Computed values

According to r2SCAN meta-GGA, an orthorhombic Cu₃La₃Pd(011) slab (Cmcm) has a work function of 2.62 eV. At the r2SCAN meta-GGA level, a trigonal HfN₃Y₂(10-12) slab (P-3m1) shows a work function of 1.62 eV. Experimentally, Zn (P63/mmc) has a work function of 4.28 eV (contact potential). At the r2SCAN meta-GGA level, a hcp zinc(10-10) slab (P6₃/mmc) shows a work function of 4.23 eV. According to r2SCAN meta-GGA, an orthorhombic B₄Co₂Ta(001) slab (Immm) (non-spin-polarized) has a work function of 5.03 eV.